gaseous HNSi⁺, doublet, cation of: iminosilylene / ωB97X-D3(BJ) / distance between N and Si 1.647 Å / distance between N and H 1.018 Å / ∠H–N–Si 180 °